{"formula": "LuMgO6ScTi", "sg": "R-3, rhombohedral", "xc": "HSE06", "computed least direct gap [eV]": 4.93}